Task: estimate the BEEF-vdW result for intermetallic Y3ScPt4Ag4 (space group #8) (remark: doubtful: it includes the strain energy of another functional's geometry).
Answer: energy relative to the composition-weighted average of YPtAg and ScPtAg in their Cmcm forms 10.20 meV/atom

Q: What does r²SCAN-L give for zirconium substituting for tantalum in intermetallic TaNbW2 (space group #216) (Zr doping level: 25%)?
A: The DOS near EF (about ±0.4 eV) is 0.854 states/eV per atom.

Q: What does r²SCAN give for a (11-20) slab of intermetallic FeCo3Ni2 (space group #156) (film 4.9 angstroms in thickness)?
A: The magnetization M is 1.74 Bohr magnetons per atom.

Q: What does GGA-PBEsol give for a (010) slab of Ba2 H1 P1 Pd1 (space group #11) (film 8.8 angstroms in thickness)?
A: The surface energy is 0.62 J m⁻².